{"formula": "orthorhombic antipolar HfO₂ (space group No. 61, Pbca) containing cerium on 6.25% of its cation sites", "case": "Hf₃₀Ce₂O₆₄ SQS supercell, one configuration, matched to the polar phase's (111) plane at +1% biaxial strain, own lowest-energy orientation", "xc": "r2SCAN+rVV10", "remark": "not checked against measurements", "smallest pseudocubic lattice constant [Å]": 5.056, "intermediate pseudocubic lattice parameter [Å]": 5.091, "maximum pseudocubic lattice parameter [Å]": 5.261}